First-principles data

At the TASK on r²SCAN geometries level, β-Ga2O3 (C2/m) with Se on 5.56% of the O sites (3.2×10²¹ cm⁻³) (periodic array of neutral dopants, site beside 3 Ga (1 of them tetrahedral), at the undoped r2SCAN lattice, no spin-orbit coupling) (remark: not checked against measurements; the valence band edge is ill-defined) shows a calculated Ē_IB − E_VBM of the lowest in-gap impurity band of 0.21 eV, a calculated minimum energy of the lowest impurity band in the band gap, measured from the valence band maximum of -0.32 eV, a calculated lowest gap impurity band, upper edge above the VBM of 0.57 eV, an occupation of the lowest dopant-induced band in the gap of 100 %, a Se contribution to the lowest impurity band within the band gap of 28 % and a share of the lowest impurity band in the gap residing on Se's neighboring atoms of 11 %.